{"formula": "Bi6 S2 Se3 Te4", "sg": "#8", "xc": "PBE+D3", "remark": "doubtful: the gap is so narrow that the bands may be inverted", "m_e* [m₀]": 0.09}
{"formula": "ZnCo2S4", "sg": "Fd-3m", "case": "+2.4% biaxial strain in the (110) plane", "xc": "DFT (PBEsol)", "mean atomic volume [A^3/atom]": 15.7}